{"formula": "Ta2F", "sg": "Fmmm", "xc": "PET-MAD-S 1.6 (machine-learned potential)", "average volume per atom [Å³/atom]": 16.0}